First-principles data

aluminium fluoride [Pm$\bar{3}$m] by DFT-r2SCAN -> shear elastic modulus 84.4 GPa, modulus of elasticity in tension 210 GPa
La$_{2}$Th$_{2}$UO$_{10}$ [R$\bar{3}$m] by DFT-r2SCAN -> shear elastic modulus 76 GPa, modulus of elasticity in tension 199 GPa